compound & symmetry & case & method & remark & ionization potential [eV] \\
\hline
rhombohedral RbScTe2 & R-3m & (11-20)-oriented surface, 8.5 Å film & r2SCAN & - & 4.49 \\
Mo2Se3Te & - & sheet & r2SCAN & doubtful & 5.64 \\
rhombohedral KClF6 & R-3 & (11-20)-oriented surface, 11.2 Å film & PBEsol+D3(BJ) & - & 8.22 \\
tetragonal NiBiO4 & I41md & (100)-oriented surface, 10.0 Å film & r2SCAN & - & 6.88 \\
Mg2Al2Se5 & P-3m1 & sheet, 1 layer & rVV10 & - & 5.00 \\
orthorhombic CaHOF & Pmn21 & (100)-oriented surface, 5.3 Å film & r2SCAN & - & 5.35 \\
UCrO4 & P21/c & (001) surface, 10.7 Å film & r2SCAN & doubtful & 4.11 \\
KNaLaNbO5 & P4/nmm & (100) surface, 11.5 Å film & HSE06 & - & 5.04 \\
tetragonal MgCdS2 & P-4m2 & (100)-oriented surface, 14.2 Å film & HLE17 & - & 7.49 \\
InAl4N5 & I-4 & (100) surface, 3.5 Å film & r2SCAN & - & 5.87 \\
Y5SbBi4 & Immm & (100) surface, 4.4 Å film & r2SCAN & - & 4.40 \\
InAlO3 & - & (100) film, about 10 Å thick (on the ordered crystal's own axes), with Se for the outermost O & HISS & - & 6.67 \\
monoclinic B3PAsSb & Cm & (010)-oriented surface, 8.5 Å film & SCAN & - & 5.53 \\
orthorhombic AuInTe2 & Pccm & sheet, 4 layers & rVV10 & - & 5.27 \\
FeF2 & - & (001) film, about 10 Å thick, with Br for the outermost F & PBEsol & - & 5.64 \\
monoclinic At2Br & C2 & sheet, 2 layers & r2SCAN+D3(BJ) & - & 6.13 \\